We ran ωB97X-D3(BJ) on gaseous AlF2I⁻ (doublet, anion of: difluoroiodoaluminium) and found that its central atom–ligand distance d(Al–F) is 1.699 Å, its r(Al-I) is 2.615 Å, its angle F-Al-F is 110 deg and its ∠F–Al–I is 107 deg.
We ran harmonic transition-state theory on RPBE//rev-vdW-DF2 on the reaction HMe-amd* → Me-amd* + H* on Al/Co-terminated CoAl(110) (HMe-amd: N,N'-dimethylacetamidine, Me-amd: N,N'-dimethylacetamidinate) and found that its log10 of the rate constant of the forward reaction in s⁻¹ at 200 °C is 10.2, its log10 of the rate constant of the forward reaction in s⁻¹ at 300 °C is 10.9, its log10 of the rate constant of the forward reaction in s⁻¹ at 400 °C is 11.4, its log10(k_rev/s⁻¹) at 300 °C, per site at unit coverages is 1.2 and its log10 of the reactive uptake coefficient per gas-surface collision at T = 300 °C is -7.9.